{"formula": "amorphous Ga-Zn-O with Ga:Zn = 1:2", "case": "Zn atom (bonded to 4 O; 3.76 Å from the defect) at an O vacancy (charge +2; the missing O was bonded to 1 Ga and 3 Zn; nearest metals Zn at 2.1 Å, Zn at 2.3 Å, Zn at 2.5 Å, Ga at 3.1 Å and Zn at 3.3 Å)", "xc": "LAK on r2SCAN geometries", "remark": "such values missed their lab check; a learned potential made the glass; includes a lasting rearrangement of the glass", "nuclear quadrupole coupling constant C_Q of ⁶⁷Zn [MHz]": -11.6}
{"formula": "4H-SiC", "sg": "P63mc, No. 186", "case": "fluorine-arsenic pair (FC–AsSi), 4H polytype, charge +2, on the C site with 4 Si at 1.89 Å and the Si site with 4 C at 1.89 to 1.90 Å", "xc": "r2SCAN", "mean Bader charge per atom for 2 Si atoms lying 2.3 Å from the defect center [e]": 2.77, "net Bader charge of one carbon atom located 2.6 Å from the centre of the defect [e]": -2.28, "net Bader charge of one silicon atom located 2.7 Å from the centre of the defect [e]": 2.63, "net Bader charge of one carbon atom located 2.7 Å from the centre of the defect [e]": -2.29, "net Bader charge of one carbon atom located 2.8 Å from the centre of the defect [e]": -2.29, "mean Bader charge per atom for 2 C atoms lying 3.0 Å from the defect center [e]": -2.73}
{"formula": "OH-terminated α-cristobalite SiO2(101) with 4.9 single Si-OH groups per nm²", "case": "band of the Si-O stretch of OH bonded to Si (mixed with the motion of the slab's own bonds; 3 modes per cell) at the reacting site after the step Ga-O-H* + HfCl4 → Ga-O-HfCl3* + HCl (earlier: GaMe3 binds at O-H and loses Me as CH4, then H2O replaces the grafted group's Me with OH, releasing CH4 (twice)), 1.6 nm² cell", "xc": "rev-vdW-DF2", "remark": "such values missed their lab check in r2SCAN+rVV10; the product may have lower forms", "intensity-weighted harmonic frequency ΣI_iω_i/ΣI_i [1/cm]": 935}
{"formula": "β-Ga2O3", "sg": "C2/m, No. 12", "case": "titanium-beryllium pair (TiGa–BeGa), charge +1, spin 1/2, on the Ga site with 4 O at a mean 1.84 Å and the Ga site with 6 O at a mean 2.00 Å, about Cs symmetry, nucleus: Ga with 6 O at 1.91 to 2.10 Å, 2.1 Å from the atom with the most spin, mean of 2 alike", "xc": "r2SCAN on HSE06 geometries", "remark": "the isotropic part lacks core polarization; in a test radical the isotropic part was over 25% off the all-electron value", "⁶⁹Ga isotropic hyperfine coupling [MHz]": -48.1, "⁶⁹Ga anisotropic hyperfine parameter b (A∥ = a + 2b) [MHz]": -1.12}